With transition-state theory on rev-vdW-DF2//r²SCAN+rVV10, we obtain for isopropoxodimethylaluminium adsorbed on a full inhibitor layer of butanethiol (bound by BuSH → C4H9S* + ½ H2; 6.1 per nm²) on clean tungsten (110) surface (1.48 nm² surface unit cell, gas-phase pressure of 10 Pa) (remark: not checked against measurements; with estimated vibrations) a lg θeq for molecular adsorption at 250 °C, with no reactions considered of -11.2.
With transition-state theory on HSE06-D3(BJ)//r²SCAN+rVV10, we obtain for tetraisopropoxohafnium adsorbed on a full inhibitor layer of aniline (bound by aniline + OH* → C6H6N* + H2O; 4.2 per nm²) on amorphous HfO2 surface bearing 6.7 OH groups per nm² (1.19 nm² surface unit cell, gas-phase pressure of 10 Pa) (remark: not checked against measurements; crowded by its periodic images; one patch of a glass that a learned potential made; with estimated vibrations) a lg θeq for molecular adsorption at 250 °C, with no reactions considered of -6.8.